Simulation summary

TiNi$_{4}$GeO$_{8}$ (space group R3m) | r2SCAN+U | ΔH$_{f}$: -1.77 eV atom⁻¹